Q: What does PBEsol give for Pb2Hg2STe3 in R3m?
A: The theoretical density is 6.992 g cm⁻³, the average nearest-neighbor distance ⟨dNN⟩ is 2.828 Å, the cell parameter a is 4.422 Å, the lattice constant c is 51.77 Å and the average distance from the Pb site to its 4 nearest neighbors is 3.097 Å.

Q: What does HSE06 give for TaNbSi2C4 in P3m1 (remark: doubtful: it includes the strain energy of another functional's geometry)?
A: The formation energy from the elements is -0.02 eV/atom.